DFT results

* uncovered Cu(111) substrate, one impact of a neutral 5 eV F atom, θ = 0°, trajectory passing 0.71 Å from one outermost Cu and 1.90 Å from a second outermost Cu, substrate at 0 K: r²SCAN molecular dynamics (remark: the total energy wasn't well conserved; one trajectory, not a mean) largest recoil energy imparted to any one copper atom of the target 3.69 eV